Calculations on a substitutional vanadium impurity at the aluminum site in corundum (Al2O3) (charge +2) with DFT-PBEsol yield a V–O distance to the 3 nearest O neighbors of 1.78 Å, a longitudinal force constant ΦL(V–O) for the 3 O atoms nearest to V of 14.9 eV/Å², an interatomic distance r between V and its 4th–6th closest O atoms of 1.99 Å and a k_stretch(V–O) for the 4th–6th nearest O of 2.8 eV/Å².